Simulation summary

AlH2(CH3) adsorbed on the (100) facet of NiAl with Al as the terminating layer by optB88-vdW//rev-vdW-DF2 (remark: the same calculation in rev-vdW-DF2 missed its lab check) → Ead (negative = bound) -2.73 eV, formation energy referenced to solid Al and gas-phase CH4 and H2 -1.33 eV
wurtzite AlN in P63mc, Zn on Al's site next to Zr on Al's site, charge -1, spin 1/2, about Cs symmetry, nucleus: N with 3 Al at 1.86 to 1.87 Å and 1 Zr at 2.26 Å, 2.26 Å from the atom with the most spin by PBEsol on HSE06 geometries → ¹⁴N Fermi contact hyperfine constant -2.70 MHz, ¹⁴N anisotropic hyperfine constant b (A∥ = a + 2b) 1.29 MHz, quadrupolar coupling constant CQ for nitrogen-14 0.26 MHz, N↑ − N↓ in the atom's Voronoi cell 0.051 electrons
zircon-type ZrSiO4, substitutional yttrium on the zirconium site complexed with substitutional yttrium on the zirconium site, lowest-energy configuration for each charge state by HSE06 hybrid DFT (remark: the supercell may bias an open shell's anisotropy; not checked against measurements) → shift of the defect formation energy on -1.5% hydrostatic volume change, q = -1, Fermi level pinned at the valence band maximum 372 meV, shift of the defect formation energy on +1.5% hydrostatic volume change, q = -1, Fermi level pinned at the valence band maximum -369 meV, formation enthalpy change of the defect in charge state -1 with -2% equibiaxial strain in the (001) plane, Fermi energy at the valence-band edge 665 meV, formation enthalpy change of the defect in charge state -1 with +2% equibiaxial strain in the (001) plane, Fermi energy at the valence-band edge -619 meV, change in defect formation energy at -1% strain under uniaxial stress along [100] for charge state -1, most favorable orientation, Fermi level at the VBM 142 meV, change in defect formation energy at +1% strain under uniaxial stress along [100] for charge state -1, most favorable orientation, Fermi level at the VBM -172 meV
elementary step SiH3CH3* → SiH2CH3* + H* on the Si termination of NbSi2(10-12) at 5.2 nm⁻² I precoverage, surface cell area 1.53 nm² by harmonic transition-state theory on optB88-vdW//rev-vdW-DF2 (remark: the same calculation in rev-vdW-DF2 missed its lab check on clean surfaces' barriers; the surface itself rearranges; an adsorbed state may be short-lived; the layer rearranges into a higher form than its reference, and a lower one may exist) → log10 of the forward rate constant in s⁻¹ at 200 °C 9.3, log10 of the forward rate constant in s⁻¹ at 300 °C 9.5, log10 of the forward rate constant in s⁻¹ at 400 °C 9.7
amorphous indium gallium zinc oxide with an atomic ratio of In:Ga:Zn = 1:4:1, O atom (neighbours Ga at 1.79 Å (which has 4 O), Ga at 1.84 Å (4 O), Ga at 1.93 Å (5 O); 2.23 Å from the defect) at an O vacancy (charge +2; the missing O was bonded to 3 Ga; nearest metals Ga at 2.4 Å, Ga at 2.7 Å, Ga at 2.9 Å, Ga at 3.3 Å and Ga at 3.5 Å) by r2SCAN ΔSCF (remark: not checked against measurements; a learned potential made the glass; without the cell's charged background, about 0.2 eV higher per unit of positive charge) → oxygen 1s core-level binding energy minus its mean value in the film without defects 1.01 eV
bond-breaking step that turns adsorbed C2H4 into adsorbed CH2CH plus hydrogen adatom on Al/Ru-terminated RuAl(110) by harmonic transition-state theory on rev-vdW-DF2 (remark: this method missed its lab check on barriers) → log10 of the forward rate constant in s⁻¹ at 200 °C 11.3, log10 of the forward rate constant in s⁻¹ at 300 °C 11.6, log10 of the forward rate constant in s⁻¹ at 400 °C 11.8, common logarithm of the rate constant of the back reaction in s⁻¹ per site, at 300 °C and unit coverages 9.1, common logarithm of the reaction probability per molecule striking the surface from the gas at 300 °C 0.0
gas-phase ligand exchange Ru(CH3)Cp(CO)2 + Al(CH3)3 → Ru(CH3)2(CO)2 + Al(CH3)2Cp by transition-state theory with Eckart tunneling on ωB97M-V//ωB97X-D3(BJ) (remark: not checked against measurements; in ωB97M-V at 300 °C it's limited by the products' separation, so only an upper bound) → log10 of the reaction efficiency k/k_coll at 100 °C in the high-pressure limit -27.9, log10 of the reaction efficiency k/k_coll at 200 °C in the high-pressure limit -21.6, log10 of the reaction efficiency k/k_coll at 300 °C in the high-pressure limit -17.6, log10 of the reaction efficiency k/k_coll at 400 °C in the high-pressure limit -15.0
θ-Al2O3 in C2/m, N on O's site next to a vacancy of Al, charge +3, spin 1/2, on the Al site with 4 O at a mean 1.77 Å and the O site with 3 Al at a mean 1.83 Å, about Cs symmetry, nucleus: N with 3 O at 1.32 to 1.34 Å, part of the defect and with the most spin by r2SCAN on HSE06 geometries (remark: in a test radical the isotropic part was over 25% off the all-electron value) → ¹⁴N Fermi contact hyperfine constant 135 MHz, ¹⁴N anisotropic hyperfine constant b (A∥ = a + 2b) 30.9 MHz
Si–H bond cleavage in SiH2(OH)-H by F⁻ in aqueous solution, 3 additional explicit water molecules, 1 M etchant, associative mechanism by B3LYP-D4/C-PCM (remark: this method missed its lab check) → ΔG(lower → upper point) at T = 25 °C using the barrier-determining pair from ωB97M-V 107.4 kJ/mol
perfect crystal of hcp Ru, uniaxially strained normal to (30-31) at 0 K, clamped laterally, no shear deformation, smallest cell, slip suppressed by construction by r2SCAN meta-GGA (remark: not checked against measurements) → ideal tensile strength (ITS, max. normal stress) 49.3 GPa
Mg and Zr co-doped wurtzite AlN (8.33% and 8.33% of cation sites, respectively), (0001) film, -2% biaxial strain, one Al40Mg4Zr4N48 SQS, lowest-barrier unconstrained switching path found, 48 f.u. by DFT-LDA (remark: not checked against measurements) → ferroelectric switching barrier 92.1 meV per formula unit
clean monoclinic HfO2(001) surface, C atom (bonded to 3 H and In; one of 2 alike) of intact adsorbed InMe3, adsorbate coverage of 0.95 per nm² by HSE06 ΔSCF on r2SCAN+rVV10 geometries (remark: not checked against measurements; the surface is metastable, as it has a lower form) → C 1s core-level shift relative to C bonded to 3 H and In in gas-phase InMe3 -0.01 eV